Simulation summary

DFT (r2SCAN) predicts that an O atom (bonded to 2 In and 1 Zn; 3.57 Å from the defect) at an O vacancy (charge 0; the missing O was bonded to 1 In, 1 Ga and 1 Zn; nearest metals In at 1.4 Å, Ga at 1.4 Å, Zn at 2.6 Å, Zn at 3.4 Å and Zn at 3.5 Å) in InGaZnO₄ in a low-density amorphous state at 5.24 g/cm³ (remark: not checked against measurements; a learned potential made the glass; with the core hole its sign may differ) has an initial-state O 1s binding-energy shift (relative to its element's mean in the defect-free film) of -0.76 eV and an initial-state O 1s binding-energy shift (relative to the same atom without the defect) of 0.09 eV. PBEsol on HSE06 geometries predicts that the model's only O atom bonded to three Zn and one Ga in the amorphous InGaZnO4 in a stack of a-HfO₂/a-InGaZnO₄ stack (remark: atoms' shifts narrowly missed their lab check; one small model of the interface) has an initial-state O 1s binding-energy shift (relative to the mean line inside the amorphous InGaZnO4) of 0.04 eV. DFT (r2SCAN) gives an O atom (bonded to 2 In and 2 Zn; 2.67 Å from the defect) at an O vacancy (charge +2; the missing O was bonded to 4 In; nearest metals In at 2.2 Å, In at 2.5 Å, In at 2.6 Å, In at 2.6 Å and Zn at 2.9 Å) in amorphous In-Zn-O with In:Zn = 1:3 (remark: not checked against measurements; a learned potential made the glass; without the cell's charged background, about 0.2 eV higher per unit of positive charge; with the core hole its sign may differ) an initial-state O 1s binding-energy shift (relative to its element's mean in the defect-free film) of 0.63 eV and an initial-state O 1s binding-energy shift (relative to the same atom without the defect) of 0.47 eV. DFT (r2SCAN) predicts that an O atom (bonded to 2 Ga and 1 Zn; 2.09 Å from the defect) at interstitial H (charge -1; as a hydroxyl; nearest metals Ga at 2.4 Å, Zn at 2.5 Å, Zn at 2.6 Å, Zn at 2.7 Å and Ga at 2.9 Å) in amorphous In-Ga-Zn oxide (In:Ga:Zn = 1:3:6) (remark: not checked against measurements; a learned potential made the glass; metals trap two of the electrons, and in HSE06 such forms are almost never as stable as charge +1; includes a lasting rearrangement of the glass; without the cell's charged background, about 0.2 eV higher per unit of positive charge; with the core hole its sign may differ) has an initial-state O 1s binding-energy shift (relative to its element's mean in the defect-free film) of 0.14 eV and an initial-state O 1s binding-energy shift (relative to the same atom without the defect) of 0.33 eV. DFT (r2SCAN) predicts that an O atom (bonded to 1 In and 3 Zn; 3.33 Å from the defect) at an O vacancy holding two H (charge +2; as one H on metal and a hydroxyl; the missing O was bonded to 2 In and 2 Zn; nearest metals Zn at 1.9 Å, In at 2.0 Å, In at 2.3 Å, Zn at 3.0 Å and Zn at 3.5 Å) in amorphous In-Zn-O with In:Zn = 1:2 (remark: not checked against measurements; a learned potential made the glass; without the cell's charged background, about 0.2 eV higher per unit of positive charge; with the core hole its sign may differ) has an initial-state O 1s binding-energy shift (relative to its element's mean in the defect-free film) of 0.27 eV and an initial-state O 1s binding-energy shift (relative to the same atom without the defect) of 0.17 eV. DFT (r2SCAN) predicts that an O atom (of a hydroxyl; neighbours In at 2.15 Å (which has 6 O), In at 2.19 Å (5 O), Zn at 2.42 Å (5 O); H at 0.985 Å; 0.98 Å from the defect) at interstitial H (charge +1; as a hydroxyl; nearest metals In at 2.4 Å, In at 2.6 Å, Ga at 2.6 Å, Ga at 2.6 Å and Zn at 2.7 Å) in amorphous phase of In-Ga-Zn-O with 3:2:1 cation stoichiometry (remark: not checked against measurements; a learned potential made the glass; without the cell's charged background, about 0.2 eV higher per unit of positive charge; with the core hole its sign may differ) has an initial-state O 1s binding-energy shift (relative to its element's mean in the defect-free film) of 0.54 eV and an initial-state O 1s binding-energy shift (relative to the same atom without the defect) of 0.82 eV. DFT (r2SCAN) predicts that an O atom (bonded to 3 Ga; 3.38 Å from the defect) at an O vacancy (charge 0; the missing O was bonded to 1 In and 2 Ga; nearest metals Ga at 1.6 Å, Ga at 1.7 Å, In at 2.0 Å, Ga at 3.0 Å and Ga at 3.3 Å) in amorphous In-Ga-Zn oxide (In:Ga:Zn = 1:4:1) (remark: not checked against measurements; a learned potential made the glass; with the core hole its sign may differ) has an initial-state O 1s binding-energy shift (relative to its element's mean in the defect-free film) of 0.95 eV and an initial-state O 1s binding-energy shift (relative to the same atom without the defect) of 0.00 eV. DFT (r2SCAN) gives an O atom (bonded to 2 Ga and 1 Zn; 3.58 Å from the defect) at interstitial H (charge -1; as H on metal; nearest metals Ga at 1.5 Å, Zn at 2.2 Å, Zn at 2.3 Å, Zn at 2.9 Å and Zn at 3.4 Å) in amorphous Ga-Zn oxide (Ga:Zn = 1:2) (remark: not checked against measurements; a learned potential made the glass; usually not the lowest form at this charge; without the cell's charged background, about 0.2 eV higher per unit of positive charge; with the core hole its sign may differ) an initial-state O 1s binding-energy shift (relative to its element's mean in the defect-free film) of 0.04 eV and an initial-state O 1s binding-energy shift (relative to the same atom without the defect) of -0.26 eV. DFT (r2SCAN) gives an O atom (bonded to 2 In and 1 Zn; 3.00 Å from the defect) at interstitial H (charge -1; as a hydroxyl; nearest metals Zn at 2.3 Å, Ga at 2.4 Å, In at 2.6 Å, In at 2.6 Å and In at 2.9 Å) in amorphous phase of In-Ga-Zn-O with 10:1:1 cation stoichiometry (remark: not checked against measurements; a learned potential made the glass; it may ionize in a larger cell; metals trap two of the electrons, and in HSE06 such forms are almost never as stable as charge +1; includes a lasting rearrangement of the glass; without the cell's charged background, about 0.2 eV higher per unit of positive charge; with the core hole its sign may differ) an initial-state O 1s binding-energy shift (relative to its element's mean in the defect-free film) of -0.45 eV and an initial-state O 1s binding-energy shift (relative to the same atom without the defect) of 0.14 eV. DFT (r2SCAN) gives an O atom (bonded to 2 Ga and 1 Zn; 2.97 Å from the defect) at an O vacancy holding one H (charge -1; as H on metal; the missing O was bonded to 2 Ga and 2 Zn; nearest metals Zn at 1.9 Å, Ga at 2.1 Å, Ga at 2.1 Å, Zn at 2.2 Å and Zn at 3.2 Å) in amorphous Ga-Zn-O with Ga:Zn = 1:1 (remark: not checked against measurements; a learned potential made the glass; metals trap two of the electrons, and in HSE06 such forms are almost never as stable as charge +1; without the cell's charged background, about 0.2 eV higher per unit of positive charge; with the core hole its sign may differ) an initial-state O 1s binding-energy shift (relative to its element's mean in the defect-free film) of -0.46 eV and an initial-state O 1s binding-energy shift (relative to the same atom without the defect) of -0.51 eV. DFT (r2SCAN) gives an O atom (bonded to 3 In and 1 Zn; 2.81 Å from the defect) at an O vacancy (charge 0; the missing O was bonded to 2 In and 1 Zn; nearest metals Zn at 1.7 Å, In at 1.9 Å, In at 2.1 Å, In at 3.3 Å and Zn at 3.5 Å) in amorphous In-Ga-Zn oxide (In:Ga:Zn = 2:1:3) (remark: not checked against measurements; a learned potential made the glass; it may ionize in a larger cell; with the core hole its sign may differ) an initial-state O 1s binding-energy shift (relative to its element's mean in the defect-free film) of 0.17 eV and an initial-state O 1s binding-energy shift (relative to the same atom without the defect) of 0.17 eV. DFT (r2SCAN) gives an O atom (bonded to 2 In, 1 Ga and 1 Zn; 2.91 Å from the defect) at interstitial H (charge +1; as a hydroxyl; nearest metals Ga at 2.4 Å, In at 2.6 Å, In at 2.6 Å, In at 2.9 Å and Ga at 3.2 Å) in amorphous phase of In-Ga-Zn-O with 4:1:1 cation stoichiometry (remark: not checked against measurements; a learned potential made the glass; without the cell's charged background, about 0.2 eV higher per unit of positive charge; with the core hole its sign may differ) an initial-state O 1s binding-energy shift (relative to its element's mean in the defect-free film) of 0.21 eV and an initial-state O 1s binding-energy shift (relative to the same atom without the defect) of 0.10 eV. DFT (r2SCAN) gives an O atom (bonded to 4 Ga; 2.92 Å from the defect) at an O vacancy holding two H (charge +2; as one H on metal and a hydroxyl; the missing O was bonded to 3 Ga; nearest metals Ga at 1.8 Å, Ga at 1.9 Å, Ga at 2.4 Å, Ga at 3.1 Å and Ga at 3.5 Å) in amorphous Ga2O3 (remark: not checked against measurements; a learned potential made the glass; without the cell's charged background, about 0.2 eV higher per unit of positive charge; with the core hole its sign may differ) an initial-state O 1s binding-energy shift (relative to its element's mean in the defect-free film) of 0.98 eV and an initial-state O 1s binding-energy shift (relative to the same atom without the defect) of 0.37 eV. DFT (r2SCAN) predicts that an O atom (bonded to 3 In; 2.02 Å from the defect) at an O vacancy holding two H (charge +2; as one H on metal and a hydroxyl; the missing O was bonded to 4 In; nearest metals In at 2.0 Å, In at 2.1 Å, In at 2.7 Å, In at 2.8 Å and In at 3.8 Å) in amorphous-phase In₂O₃ (remark: not checked against measurements; a learned potential made the glass; without the cell's charged background, about 0.2 eV higher per unit of positive charge; with the core hole its sign may differ) has an initial-state O 1s binding-energy shift (relative to its element's mean in the defect-free film) of -0.07 eV and an initial-state O 1s binding-energy shift (relative to the same atom without the defect) of 0.21 eV. DFT (r2SCAN) predicts that an O atom (bonded to 3 In and 1 Zn; 2.99 Å from the defect) at interstitial H (charge -1; as H on metal; nearest metals Zn at 1.7 Å, In at 1.9 Å, Ga at 2.4 Å, Zn at 3.2 Å and In at 3.3 Å) in amorphous In-Ga-Zn oxide (In:Ga:Zn = 3:1:2) (remark: not checked against measurements; a learned potential made the glass; usually not the lowest form at this charge; without the cell's charged background, about 0.2 eV higher per unit of positive charge; with the core hole its sign may differ) has an initial-state O 1s binding-energy shift (relative to its element's mean in the defect-free film) of 0.00 eV and an initial-state O 1s binding-energy shift (relative to the same atom without the defect) of -0.03 eV. DFT (r2SCAN) predicts that an O atom (bonded to 2 In and 1 Ga; 2.46 Å from the defect) at interstitial H (charge +1; as a hydroxyl; nearest metals Ga at 2.3 Å, Ga at 2.4 Å, Ga at 2.5 Å, In at 3.1 Å and In at 3.2 Å) in amorphous In-Ga-O with In:Ga = 1:5 (remark: not checked against measurements; a learned potential made the glass; without the cell's charged background, about 0.2 eV higher per unit of positive charge; with the core hole its sign may differ) has an initial-state O 1s binding-energy shift (relative to its element's mean in the defect-free film) of -0.52 eV and an initial-state O 1s binding-energy shift (relative to the same atom without the defect) of 0.13 eV.